Simulation summary

r2SCAN meta-GGA run on ZrAgGa in P-62m finished: formation enthalpy = -0.4 eV per atom
r²SCAN+U run on (H3O)K2UO2(C2O4)2(HSeO3)·H2O in P-1 finished: formation enthalpy = -1.6 eV per atom
r2SCAN meta-GGA run on monoclinic PaSiO4F in C2/m finished: formation enthalpy = -3.5 eV per atom
r2SCAN meta-GGA run on orthorhombic Sn5InSr2 in Immm finished: formation enthalpy = -0.3 eV per atom